Computed values

According to HSE06 on r²SCAN geometries, an O atom (bonded to 2 In and 2 Ga; 3.30 Å from the defect) at interstitial H (charge -1; as H on metal; nearest metals In at 1.8 Å, In at 2.1 Å, Zn at 2.9 Å, In at 3.4 Å and In at 3.5 Å) in amorphous InGaZnO4 of low density (5.53 g/cm³) (remark: such values missed their lab check; a learned potential made the glass; usually not the lowest form at this charge) has a NQCC C_Q for ¹⁷O of 2.83 MHz.